| compound | symmetry | theory | density [g/cm³] | energy above competing phases [meV/atom] | cohesive energy [eV/atom] |
|---|---|---|---|---|---|
| orthorhombic SrGe₂O₅ | #64 | r2SCAN | 5.68 | 19 | 5.21 |